When YPd2Sn2 (P4/nmm) is calculated with r2SCAN, the density of electronic states g(E) within roughly 0.2 eV on either side of the Fermi level is 0.465 states/eV per atom.